Calculated properties

Calculations on Cl$_{4}$GdRb [P2/c] with r²SCAN+rVV10 yield a mean net atomic charge of Rb from Bader analysis of 0.87 e, a mean net atomic charge of Gd from Bader analysis of 2.10 e and a mean net atomic charge of Cl from Bader analysis of -0.74 e. Calculations on C12H10Cl2HgN4 [P-1] with r²SCAN+rVV10 yield a mean net atomic charge of Hg from Bader analysis of 0.90 e, a mean net atomic charge of C from Bader analysis of 0.18 e, a mean net atomic charge of N from Bader analysis of -0.72 e, a mean net atomic charge of H from Bader analysis of 0.09 e and a mean net atomic charge of Cl from Bader analysis of -0.53 e. Calculations on C22H12N2O2S [P-1] with r²SCAN+rVV10 yield a mean net atomic charge of C from Bader analysis of 0.04 e, a mean net atomic charge of H from Bader analysis of 0.08 e, a mean net atomic charge of O from Bader analysis of -1.36 e, a mean net atomic charge of N from Bader analysis of -1.36 e and a mean net atomic charge of S from Bader analysis of 3.52 e. With r2SCAN, we obtain for GeNiRu [Cm] a mean net atomic charge of Ni from Bader analysis of -0.01 e, a mean net atomic charge of Ru from Bader analysis of -0.27 e and a mean net atomic charge of Ge from Bader analysis of 0.28 e. Calculations on CaIn$_{6}$Pt [P4/mmm] with r2SCAN yield a mean net atomic charge of Ca from Bader analysis of 1.41 e, a mean net atomic charge of Pt from Bader analysis of -1.31 e and a mean net atomic charge of In from Bader analysis of -0.02 e. Calculations on Ba$_{3}$N$_{2}$O$_{12}$Si$_{6}$ [P$\bar{3}$] with r2SCAN yield a mean net atomic charge of Ba from Bader analysis of 1.67 e, a mean net atomic charge of Si from Bader analysis of 3.29 e, a mean net atomic charge of O from Bader analysis of -1.66 e and a mean net atomic charge of N from Bader analysis of -2.41 e. With r²SCAN+U, we obtain for NiInPuO6 [P-31c] a mean net atomic charge of Ni from Bader analysis of 1.36 e, a mean net atomic charge of In from Bader analysis of 2.06 e, a mean net atomic charge of Pu from Bader analysis of 2.76 e and a mean net atomic charge of O from Bader analysis of -1.03 e. Calculations on C$_{3}$Hf$_{2}$Sc$_{2}$ [C2/m] with r2SCAN yield a mean net atomic charge of Sc from Bader analysis of 1.61 e, a mean net atomic charge of Hf from Bader analysis of 1.65 e and a mean net atomic charge of C from Bader analysis of -2.18 e. Calculations on Mg2Cu3In3 [P63/mcm] with r2SCAN yield a mean net atomic charge of Mg from Bader analysis of 1.56 e, a mean net atomic charge of Cu from Bader analysis of -1.01 e and a mean net atomic charge of In from Bader analysis of -0.03 e. Calculations on CaAgScTe3 [Cmcm, no. 63] with r²SCAN+rVV10 yield a mean net atomic charge of Ag from Bader analysis of -0.05 e, a mean net atomic charge of Ca from Bader analysis of 1.49 e, a mean net atomic charge of Sc from Bader analysis of 1.70 e and a mean net atomic charge of Te from Bader analysis of -1.05 e. Calculations on Pt$_{4}$Sn$_{3}$Sr$_{2}$Ti [P$\bar{4}$m2] with r2SCAN yield a mean net atomic charge of Sr from Bader analysis of 1.42 e, a mean net atomic charge of Ti from Bader analysis of 1.37 e, a mean net atomic charge of Pt from Bader analysis of -1.41 e and a mean net atomic charge of Sn from Bader analysis of 0.47 e. With r²SCAN+rVV10, we obtain for Br$_{2}$I$_{4}$PtTl$_{2}$ [C2/m] a mean net atomic charge of Tl from Bader analysis of 0.67 e, a mean net atomic charge of Pt from Bader analysis of 0.31 e, a mean net atomic charge of I from Bader analysis of -0.22 e and a mean net atomic charge of Br from Bader analysis of -0.38 e. Calculations on Tl6SnBr8 [R-3] with r²SCAN+rVV10 yield a mean net atomic charge of Tl from Bader analysis of 0.68 e, a mean net atomic charge of Sn from Bader analysis of 1.17 e and a mean net atomic charge of Br from Bader analysis of -0.66 e. Calculations on Ni$_{3}$PtSi$_{4}$Y$_{2}$ [P$\bar{4}$m2] with r2SCAN yield a mean net atomic charge of Y from Bader analysis of 1.74 e, a mean net atomic charge of Ni from Bader analysis of -0.79 e, a mean net atomic charge of Pt from Bader analysis of -1.75 e and a mean net atomic charge of Si from Bader analysis of 0.16 e. With r2SCAN, we obtain for Ga$_{2}$La$_{7}$Ru$_{2}$ [Imm2] a mean net atomic charge of La from Bader analysis of 1.02 e, a mean net atomic charge of Ru from Bader analysis of -1.84 e and a mean net atomic charge of Ga from Bader analysis of -1.75 e. Calculations on Ba$_{4}$O$_{12}$PuRu$_{3}$ [R$\bar{3}$m] with r²SCAN+U yield a mean net atomic charge of Ba from Bader analysis of 1.62 e, a mean net atomic charge of Pu from Bader analysis of 2.40 e, a mean net atomic charge of Ru from Bader analysis of 1.72 e and a mean net atomic charge of O from Bader analysis of -1.17 e.